With r2SCAN+SOC, we obtain for the (110) surface of MgHfZrPd (space group P4mm) (6.9 Å film) a WF of 3.82 eV.
With r2SCAN+SOC, we obtain for the (100) surface of EuC2 (space group I4/mmm) (5.7 Å film) a WF of 3.21 eV.